Computed values

Within HSE06 with spin–orbit coupling, free carriers (electrons) in AgCuHgSnTe4 in I-4, no. 82 is found to have a S at carrier concentration 1e+18 cm⁻³ and T = 900 K of -105 μV/K, a S at carrier concentration 1e+19 cm⁻³ and T = 900 K of -154 μV/K and a S at carrier concentration 1e+20 cm⁻³ and T = 900 K of -120 μV/K. Free carriers (electrons) in KAg2PS4 in I-42m, no. 121 was studied in HSE06 with spin–orbit coupling, where its S at carrier concentration 1e+18 cm⁻³ and T = 900 K equals -469 μV/K, its S at carrier concentration 1e+19 cm⁻³ and T = 900 K equals -276 μV/K and its S at carrier concentration 1e+20 cm⁻³ and T = 900 K equals -116 μV/K. Within r2SCAN with spin–orbit coupling, hole carriers in Ce(AsO4)F in Pnma, no. 62 is found to have a S at carrier concentration 1e+18 cm⁻³ and T = 900 K of 804 μV/K, a S at carrier concentration 1e+19 cm⁻³ and T = 900 K of 606 μV/K, a S at carrier concentration 1e+20 cm⁻³ and T = 900 K of 408 μV/K and a S at carrier concentration 1e+21 cm⁻³ and T = 900 K of 218 μV/K. Holes in SrSnSi3O9 in P-6c2 was studied in r2SCAN with spin–orbit coupling, where its S at carrier concentration 1e+18 cm⁻³ and T = 900 K equals 792 μV/K, its S at carrier concentration 1e+19 cm⁻³ and T = 900 K equals 594 μV/K, its S at carrier concentration 1e+20 cm⁻³ and T = 900 K equals 395 μV/K and its S at carrier concentration 1e+21 cm⁻³ and T = 900 K equals 196 μV/K. Free carriers (electrons) in MgZn3Se4 in P-43m, no. 215 was studied in r2SCAN with spin–orbit coupling, where its S at carrier concentration 1e+18 cm⁻³ and T = 900 K equals -398 μV/K, its S at carrier concentration 1e+19 cm⁻³ and T = 900 K equals -209 μV/K and its S at carrier concentration 1e+20 cm⁻³ and T = 900 K equals -73 μV/K. Within HSE06 with spin–orbit coupling, hole carriers in InNbO3 in R-3, no. 148 is found to have a S at carrier concentration 1e+18 cm⁻³ and T = 900 K of 558 μV/K, a S at carrier concentration 1e+19 cm⁻³ and T = 900 K of 362 μV/K and a S at carrier concentration 1e+20 cm⁻³ and T = 900 K of 177 μV/K. Within HSE06 with spin–orbit coupling, electrons in Ga2AlTe3 in C2/m is found to have a S at carrier concentration 1e+18 cm⁻³ and T = 900 K of -708 μV/K, a S at carrier concentration 1e+19 cm⁻³ and T = 900 K of -510 μV/K, a S at carrier concentration 1e+20 cm⁻³ and T = 900 K of -317 μV/K and a S at carrier concentration 1e+21 cm⁻³ and T = 900 K of -149 μV/K. Electrons in Ba2TbSbO6 in Fm-3m was studied in r2SCAN with spin–orbit coupling, where its S at carrier concentration 1e+18 cm⁻³ and T = 900 K equals -577 μV/K, its S at carrier concentration 1e+19 cm⁻³ and T = 900 K equals -383 μV/K, its S at carrier concentration 1e+20 cm⁻³ and T = 900 K equals -216 μV/K and its S at carrier concentration 1e+21 cm⁻³ and T = 900 K equals -105 μV/K. Within r2SCAN with spin–orbit coupling, hole carriers in La3SbN2 in Pmmn, no. 59 (remark: The undoped crystal's own electrons and holes change the coefficient by 10 μV/K or more up to 10¹⁸ per cm³ at 300 K, up to 10¹⁹ at 600 K and up to 10²⁰ at 900 K, and the second set's often at heavier doping and lower temperature too. Those values hang on the gap, and on giving electrons and holes the same relaxation time. r2SCAN usually makes a gap too narrow. HSE06 gives these bands a gap of 0.25 eV) is found to have a S at carrier concentration 1e+18 cm⁻³ and T = 900 K of 30 μV/K, a S at carrier concentration 1e+19 cm⁻³ and T = 900 K of 84 μV/K, a S at carrier concentration 1e+20 cm⁻³ and T = 900 K of 166 μV/K and a S at carrier concentration 1e+21 cm⁻³ and T = 900 K of 33 μV/K. Free carriers (electrons) in Au3ScO6 in P-1, no. 2 was studied in HSE06 with spin–orbit coupling, where its S at carrier concentration 1e+18 cm⁻³ and T = 900 K equals -801 μV/K, its S at carrier concentration 1e+19 cm⁻³ and T = 900 K equals -603 μV/K, its S at carrier concentration 1e+20 cm⁻³ and T = 900 K equals -404 μV/K and its S at carrier concentration 1e+21 cm⁻³ and T = 900 K equals -206 μV/K. Within r2SCAN with spin–orbit coupling, holes in chalcopyrite ZnGeP2 in I-42d is found to have a S at carrier concentration 1e+18 cm⁻³ and T = 900 K of 671 μV/K, a S at carrier concentration 1e+19 cm⁻³ and T = 900 K of 474 μV/K, a S at carrier concentration 1e+20 cm⁻³ and T = 900 K of 282 μV/K and a S at carrier concentration 1e+21 cm⁻³ and T = 900 K of 116 μV/K. Within HSE06 with spin–orbit coupling, hole carriers in ZnInAlO4 in Cmcm, no. 63 is found to have a S at carrier concentration 1e+18 cm⁻³ and T = 900 K of 778 μV/K, a S at carrier concentration 1e+19 cm⁻³ and T = 900 K of 580 μV/K, a S at carrier concentration 1e+20 cm⁻³ and T = 900 K of 383 μV/K and a S at carrier concentration 1e+21 cm⁻³ and T = 900 K of 198 μV/K.